Calculations on AlN (F-43m) with r2SCAN+D4 yield a mean electronic relative permittivity of 4.243, a long-wavelength refractive index (mean over directions) of 2.060 and a birefringence (extraordinary less ordinary index) of 0.000. In experiments on it, the electronic permittivity is 4.2 (zinc blende). In experiments on AlN (P63mc), the refractive index is 2.1 (infrared).
With r2SCAN+D3(BJ), we obtain for W2VS5Te (Cm, #8) a density of states within about 0.2 eV of the Fermi level of 0.150 states/eV per atom, a spin polarisation near the Fermi level of -20.38 % and a largest spin moment on one atom of 0.739 μB.
With DFT (r2SCAN), we obtain for TiWCu (P4/nmm, #129) a density of states within about 0.2 eV of the Fermi level of 0.492 states/eV per atom, a Drude plasma energy (mean over directions) of 4.394 eV, a Drude plasma energy (in the basal plane) of 4.827 eV, a Drude plasma energy (along c) of 3.366 eV, a resistivity times mean free path, ρλ (mean over directions) of 11.95 10⁻¹⁶ Ω m² and a resistivity times mean free path, ρλ (in the basal plane) of 10.12 10⁻¹⁶ Ω m².
Calculations on Fr2BaSrF6 (Fm-3m, #225) with DD-r2SCANH yield a calculated band gap of 10.46 eV.
With PET-OMAD-S (machine-learned potential), we obtain for Cd5OTe4 (I-4m2, #119) a shear modulus (Hill average) of 10.04 GPa, a Young's modulus (Hill average) of 28.16 GPa, an elastic constant C11 of 72.58 GPa, an elastic constant C12 of 38.08 GPa, an elastic constant C13 of 40.57 GPa and an elastic constant C33 of 53.59 GPa.
With DFT (r2SCAN), we obtain for FrCdI2Cl (P4/mmm, #123) a formation energy of -1.41 eV per atom.
Calculations on NiPtGeO6 (Cm, #8) with rVV10 yield an electron effective mass of 1.70 electron masses.
Calculations on hafnium zirconate (P-4m2, #115) with optB88-vdW yield a calculated smallest direct gap of 4.430 eV.